Computed values

Compound  Theory  Remark  Result
P4/mbm YB4(100) on Fddd RuGa2(001)  r²SCAN+rVV10  this method failed a lab check: work of separation  work of separation 2.53 J m⁻²
I4/mmm Ba2ZrO4(110) on P-3m1 CaCd2Sb2(10-11)  r²SCAN+rVV10  -  work of separation 0.731 J m⁻²; minimum atom–atom distance between film and substrate 2.17 Å; interface dipole (ID) -1.27 eV
trigonal PtSe₂(0001) deposited on hexagonal C(0001)  r²SCAN+rVV10  -  work of separation 0.339 J m⁻²; minimum atom–atom distance between film and substrate 3.46 Å; work function of PtSe₂ minus that of C 0.660 eV
trigonal MgI₂(0001) deposited on hexagonal MoTe₂(0001)  r²SCAN+rVV10  -  work of separation 0.222 J m⁻²; minimum atom–atom distance between film and substrate 3.99 Å; interface dipole (ID) -0.135 eV
trigonal SnS₂(0001) deposited on rhombohedral Bi₂Se₃(0001)  r²SCAN+rVV10  -  work of separation 0.225 J m⁻²; minimum atom–atom distance between film and substrate 3.47 Å; interface dipole (ID) 0.0113 eV
α-Pt₂Si(112) deposited on tetragonal Fe₂B(101)  r²SCAN+rVV10  -  work of separation 3.43 J m⁻²; minimum atom–atom distance between film and substrate 2.17 Å; work function of Pt₂Si minus that of Fe₂B 1.05 eV
hexagonal Re(101̄1) deposited on monoclinic Lu₂SiO₅(201̄)  r²SCAN+rVV10  this method failed a lab check: work of separation  work of separation 1.65 J m⁻²
tetragonal Ba₂SnO₄(001) deposited on tetragonal Bi₂OS₂(001)  r²SCAN+rVV10  -  work of separation 0.655 J m⁻²; minimum atom–atom distance between film and substrate 3.20 Å; interface dipole (ID) -1.65 eV
γ′-Cu₃Al(001) deposited on tetragonal AgLaOS(103)  r²SCAN+rVV10  this method failed a lab check: work of separation  work of separation 1.72 J m⁻²
WC-type ZrTe(101̄1) deposited on cubic PdCu₃(110)  r²SCAN+rVV10  -  work of separation 2.94 J m⁻²; minimum atom–atom distance between film and substrate 2.64 Å; work function of ZrTe minus that of PdCu₃ -1.11 eV
Pm-3m TiRe(111) on P-3m1 BaMg2As2(0001)  r²SCAN+rVV10  this method failed a lab check: work of separation  work of separation 2.88 J m⁻²
rhombohedral Fe₂O₃(0001) deposited on paraelectric BaAl₂O₄(101̄0), fit 2  r²SCAN+rVV10  -  work of separation 2.20 J m⁻²; minimum atom–atom distance between film and substrate 1.84 Å; interface dipole (ID) -0.368 eV